Q: What does DFT (r2SCAN) give for c-Hf3N4?
A: The computed band gap is 1.36 eV.
When Hf3N4 (I-43d) is measured, the band gap is 1.8 eV (cubic Th3P4 type, nearly direct; spectroscopy combined with theory, soft X-ray spectroscopy).

Task: estimate the DFT (PBEsol) result for cubic antiperovskite Li3SH.
Answer: computed band gap 4.17 eV

Task: estimate the hybrid DFT (HSE06) result for IrMo (Cmmm).
Answer: computed band gap 0.00 eV
In the lab, IrMo (Pmma) shows a band gap of 0 eV (a metal, no gap).

Q: What does SCAN+rVV10 give for SrHOI (P63mc)?
A: The computed band gap is 4.07 eV.